First-principles data

Calculations on an O vacancy near the interface between monoclinic ZrO$_{2}$(001) and amorphous SiO$_{2}$, ZrO$_{2}$ on top (2-coordinated site (all Si) in amorphous SiO$_{2}$, 3.5 Å away from interface 2) with hybrid DFT (HSE06) (remark: one site in one model; a nearby site is lower; a lower state of another sort isn't counted; includes a wider rearrangement of the stack; this method missed its lab check) yield a transition level above valence band of monoclinic ZrO2 (+2/0) of 2.12 eV, a transition level below conduction band of monoclinic ZrO2 (+2/0) of 3.09 eV, a transition level above valence band of amorphous SiO2 (+2/0) of 2.73 eV and a transition level below conduction band of amorphous SiO2 (+2/0) of 4.74 eV.